First-principles data

Crystal & Case & Functional & Remark & ΔEB(Zn 1s, initial state) with respect to the pristine-film Zn average [eV] & Initial-state contribution to the Zn 1s binding energy shift, referenced to the same atom with no defect present [eV] \\
\hline
InGaZnO4 (amorphous, low density, 5.24 g/cm³) & Zn atom (bonded to 4 O; 3.98 Å from the defect) at an O vacancy holding one H (charge +1; as H on metal; the missing O was bonded to 1 In, 1 Ga and 1 Zn; nearest metals Zn at 1.8 Å, In at 2.0 Å, Ga at 2.8 Å, Zn at 3.0 Å and Zn at 3.3 Å) & r2SCAN meta-GGA & not checked against measurements; a learned potential made the glass; the structure isn't a minimum in HSE06; without the cell's charged background, about 0.2 eV higher per unit of positive charge; with the core hole its sign may differ & -0.37 & -0.07 \\